DFT results

At the PBEsol+SOC level, ZrTaCo3Ni (R3m) shows a largest single-site spin moment (m_max) of 0.100 μB, a highest atom-resolved orbital moment mL in absolute value of 0.008 μB and a formation energy referenced to the F-43m phases of ZrTaCo4 and ZrTaNi4 of 3.447 meV per atom.
According to SOGGA, the (010) surface of TiVO4 (Imm2) (3.8 Å film) (remark: doubtful) has a largest single-site spin moment (m_max) of 0.564 μB.
At the vdW-DF2 level, Ba2FeNbO6 (Fm-3m) (remark: not the ground state) shows a largest single-site spin moment (m_max) of 3.940 μB.
According to HSE06, the (110) K2NaCrF6 surface (Fm-3m) (11.7 Å slab) has a largest single-site spin moment (m_max) of 2.573 μB.
At the r2SCAN level, a Sc atom occupying a Hf lattice site (Sc_{Hf}) in Ba3Hf2O7 (I4/mmm) (1 out of 4) shows a largest single-site spin moment (m_max) of 0.166 μB.
According to LAK, CdI2-type vanadium dibromide (remark: not the ground state) has a largest single-site spin moment (m_max) of 2.690 μB.
At the optPBE-vdW level, natrochalcite-type NaH3Co2Mo2O10 shows a largest single-site spin moment (m_max) of 2.566 μB.
At the r2SCAN level, the (100) surface of Y2Cr2CSi2 (C2/m) (4.3 Å film) (remark: doubtful) shows a largest single-site spin moment (m_max) of 2.942 μB.
At the PBEsol level, Rb2MoOBr5 (I4mm) shows a largest single-site spin moment (m_max) of 0.438 μB.
According to HSE06, the (100) YNiF5 surface (C2/c) (8.1 Å slab) (remark: not the ground state) has a largest single-site spin moment (m_max) of 1.780 μB.
According to r²SCAN-L, an As atom occupying a Se lattice site (As_{Se}) in YAgSSe (P21) (1 out of 8) has a largest single-site spin moment (m_max) of 0.164 μB.
According to LDA, a (001) film of AgSnMnTe3 (about 9 Å thick (on the ordered crystal's own axes), with Se for the outermost Te) has a largest single-site spin moment (m_max) of 4.204 μB.